Calculations on TmPtSb in F-43m with PBEsol+U (remark: doubtful: the run may have ended in a false, metastable or unconverged electronic or spin state) yield a theoretical energy band gap of 0.00 eV. With r2SCAN, we obtain for the Hf-Zr-Ru-Ir compound Hf3Zr3Ru4Ir2 in P4/mmm (1 + 1 superlattice) a crystal density of 12.82 g cm⁻³, a mean nearest-neighbor separation of 2.815 Å, a unit cell dimension a of 4.638 Å, a lattice parameter c of 9.622 Å, an average distance from Hf to its 8 nearest neighbors of 2.820 Å and an average distance from Zr to its 8 nearest neighbors of 2.820 Å. Calculations on the V-Cu-Al-In compound V2Cu2AlIn in P4mm (1 + 1 superlattice) with optB86b-vdW (remark: doubtful: it includes the strain energy of another functional's geometry) yield a formation energy of -0.07 eV atom⁻¹. With LDA, we obtain for the chromium iron germanide CrFeGe2 in Fm-3m a magnetic moment per atom of 0.40 μB per atom. With PBEsol, we obtain for the Ta-Fe-Zn compound TaFe4Zn in F-43m a polycrystalline longitudinal sound velocity of 5.776 km s⁻¹, an aggregate shear-wave velocity VS of 3.118 km s⁻¹ and an elastic Debye temperature θD of 451.6 K. With r2SCAN, we obtain for the manganese iron tin silicide Mn2Fe4SnSi in P4/nmm (2 + 2 superlattice) a magnetic moment per atom of 1.54 μB per atom. With HSE12s, we obtain for the Fe-Ni-W compound FeNi2W in P4/mmm an average DOS within approximately ±0.4 eV of the Fermi level of 0.555 states/eV per atom. Calculations on a 2D slab of BSe with rVV10 yield an ionisation energy of 5.73 eV. With r2SCAN, we obtain for the Sr-Au-Sn compound SrAu2Sn2 in P4/nmm a formation energy of -0.59 eV atom⁻¹. Calculations on the Sc-Ag-Mg compound Sc2AgMg in Cmcm with r2SCAN yield a volume per atom of 21.4 Å³ per atom. With BLYP, we obtain for CaYPd4Si2P2 in P4mm (1 + 1 superlattice) (remark: doubtful: it includes the strain energy of another functional's geometry) a formation energy of -0.79 eV atom⁻¹. Calculations on CrFe2Co in I-4m2 with PBEsol+DMFT yield a maximum dynamically screened moment of a d shell in the paramagnetic state of 0.709 μ_B, a highest instantaneous on-site magnetic moment of the d electrons of 2.031 μ_B and a quasiparticle mass enhancement of 1.759. With SevenNet-l3i5 (machine-learned potential), we obtain for the hafnium titanium selenide HfTiSe3 in P21/m an elastic Debye temperature θD of 237.2 K. With PBEsol, we obtain for the Ti-Mn-Co-Sn compound TiMnCo4Sn2 in P4/mmm (1 + 1 superlattice) a volume per atom of 13.2 Å³ per atom. With r2SCAN+D3(BJ), we obtain for Po3P2 in R-3m a unit cell dimension a of 4.073 Å, a lattice parameter c of 28.62 Å, a crystal density of 8.348 g cm⁻³, a mean nearest-neighbor separation of 2.870 Å and an average distance from P to its 6 nearest neighbors of 2.903 Å. Calculations on SrNiPdGaSi in Pma2 (2 + 2 superlattice) with r2SCAN yield a crystal density of 6.489 g cm⁻³, a mean nearest-neighbor separation of 2.566 Å, a unit cell dimension a of 5.976 Å, a cell length b of 9.940 Å, a lattice parameter c of 6.040 Å and an average distance from Pd to its 4 nearest neighbors of 2.542 Å. With PBEsol, we obtain for TiSnO4 in P2/c (1 + 1 superlattice) a median photon energy of the optical transitions of 6.154 eV. With HSE06, we obtain for the Sc-Fe-Co compound Sc4FeCo in I422 a volume per atom of 18.5 Å³ per atom. Calculations on Th2CuAgAs2O2 in P-4m2 with LDA yield a reflectance R at λ = 589 nm of 47.45 %, a n at 589 nm of 4.447, an imaginary part of the refractive index at 589 nm of 2.044, a n at 193 nm of 2.189 and an imaginary part of the refractive index at 193 nm of 1.860. Calculations on the Ba-Au-Al-Ga compound BaAu2AlGa in P21/m (2 + 2 superlattice) with OFR2 (remark: doubtful) yield a n at 589 nm of 1.954. With LDA, we obtain for CuSF in C2/m an average DOS within approximately ±0.4 eV of the Fermi level of 0.452 states/eV per atom. With PBEsol, we obtain for Nb2SeS in Pmm2 (3 + 3 superlattice) a formation energy of -0.87 eV atom⁻¹. Calculations on the vanadium chromium boride VCrB2 in C2/m (2 + 2 superlattice) with r2SCAN yield an average DOS within approximately ±0.4 eV of the Fermi level of 0.533 states/eV per atom. Calculations on a 2D slab of InSb2Te4 (two layers, turned 180°, Te over Te) with r2SCAN+D3(BJ) yield an interlayer binding energy of the bilayer of 0.211 J/m².